bimolecular gas-phase exchange MoI4 + SiH2Cl2 → MoClI3 + SiH2ClI by ωB97X-D3(BJ) → R_Mo–I (reacting bond in reactant 1) 2.53 Å, Mayer bond order in reactant 1 of the Mo–I bond involved in the reaction 1.28, Hirshfeld partial charge on the Mo atom of the first reactant 0.34 e, reacting Si-Cl bond distance in reactant 2 2.04 Å, Mayer bond index for the Si-Cl bond that reacts in the second reactant 1.18, Hirshfeld charge of the silicon atom in the second reactant 0.35 e
bimolecular gas-phase exchange MoOCl4 + AlI3 → MoOCl3I + AlClI2 by ωB97X-D3(BJ) → d(Mo–I) of the new bond in the first product 2.63 Å, Mo–I Mayer bond order in the first product (new bond) 1.18, charge on Mo in the first product from Hirshfeld population analysis 0.76 e
the gas-phase protolysis MoCl5 + HI → MoCl4I + HCl by ωB97X-D3(BJ) → d(Mo–I) of the new bond in the first product 2.54 Å, Mo–I Mayer bond order in the first product (new bond) 1.31, charge on Mo in the first product from Hirshfeld population analysis 0.59 e, length of the new hydrogen–chlorine bond in the second reaction product 1.28 Å, H–Cl Mayer bond order in the second product (new bond) 0.99
prereaction complex for the ligand exchange MoI4(g) + Si2H6(g) → MoHI3(g) + SiH3SiH2I(g), 2S+1 = 3 by ωB97X-D3(BJ) → Mo-I bond length (bond that breaks during the reaction) 2.53 Å, Mayer bond order (MBO) of the Mo–I bond cleaved during the reaction 1.25, Si-H bond length (bond that breaks during the reaction) 1.48 Å, Mayer bond order (MBO) of the Si–H bond cleaved during the reaction 0.93, Mo-H internuclear distance for the bond formed in going from reactants to products 3.35 Å, bond order (Mayer) of the Mo–H bond formed on going from reactants to products 0.02